Calculated properties

formula, symmetry, method, remark, PZC (r2SCAN) [V], area-specific electrochemical double-layer capacitance at the r2SCAN level [μF/cm²]
Mo3Se4, R-3, r2SCAN, on (10−11), 0.41, 13.6